Computed values

Formula; System; Theory; Remark; Free-energy change ΔG from reactants to products at 25 °C [kJ mol⁻¹]
the aqueous reaction H2O + Ga(OH)2(NH2)(H2O) → NH3 + Ga(OH)3(H2O); undissociated molecules at 1 mol/L in pure water, no explicit solvent; PBE0-D3(BJ)/SMD//B3LYP-D4; checked against only a few measurements; 43.1